1. Cs₄WS₅ [#4], start: HSE06: derived from G0W0@HSE06 one-shot GW bandgap correction ΔE_g on top of HSE06 1.09 eV
2. pyrite platinum dinitride: derived from G0W0@HSE06 one-shot GW bandgap correction ΔE_g on top of HSE06 0.04 eV
3. TlCd₅O(OH)₆F₅ [#1]: derived from G0W0@HSE06 one-shot GW bandgap correction ΔE_g on top of HSE06 1.20 eV
4. KNa₁₃LaTcSi₄O₂₀ [#82], start: HSE06: derived from G0W0@HSE06 one-shot GW bandgap correction ΔE_g on top of HSE06 2.28 eV
5. RbBi₃S₅ [#62]: derived from G0W0@HSE06 one-shot GW bandgap correction ΔE_g on top of HSE06 0.24 eV
6. O3-sodium cobalt oxide [#166]: derived from G0W0@HSE06 one-shot GW bandgap correction ΔE_g on top of HSE06 0.19 eV
7. (NO₂)₂Zr₄(NO₃)(PO₄)₂(OH)F₁₀ [#1]: derived from G0W0@HSE06 one-shot GW bandgap correction ΔE_g on top of HSE06 3.47 eV
8. Ag₃Mn(NO₃)F₆ [#1], start: HSE06: derived from spin-polarised G0W0@HSE06 one-shot GW bandgap correction ΔE_g on top of HSE06 1.95 eV
9. Sc₂Ge₂NF₁₃ [#2], start: HSE06: derived from G0W0@HSE06 one-shot GW bandgap correction ΔE_g on top of HSE06 2.18 eV
10. KTlBiF₆ [#65]: derived from G0W0@HSE06 one-shot GW bandgap correction ΔE_g on top of HSE06 1.96 eV